We ran r2SCAN on Al4CoZr [Pmma] and found that its ε_2^inter(3 eV) is 18 and its ε_2^inter(5 eV) is 11.